Mn₃Ir₂Al₃ [#187], +1% uniaxial strain along [0001] by PBE → V/N 15.4 Å3/atom
BaFe₂HfO₆ [#155] by RPBE (remark: doubtful: it includes the strain energy of another functional's geometry) → formation enthalpy -1.72 eV/atom
MgH4ZnO4 [P2/m] by MACE-MPA-0+D3(BJ) (machine-learned potential) (remark: without LO-TO splitting) → ω_max(Γ) 3736 1/cm
SrMnBi₂ [#119], +2.25% uniaxial strain along [110] by r2SCAN → net spin moment 0.00 μ_B/atom
LaRu₃Si₂ [#191], -3% uniaxial strain along [0001] by PBE → mean ε_trans 1.541 %
HfNbCN [#123] by rev-vdW-DF2 → formation enthalpy -1.24 eV/atom
K4PBr [R-3m] by r2SCAN (remark: without LO-TO splitting) → ω_max(Γ) 222 1/cm
CoCu [#156] by AM05 → N(E) within ~0.2 eV of EF 0.834 states/eV per atom, electron spin polarization in an energy window around EF -58.91 %, max. atomic spin moment ms 1.648 μ_B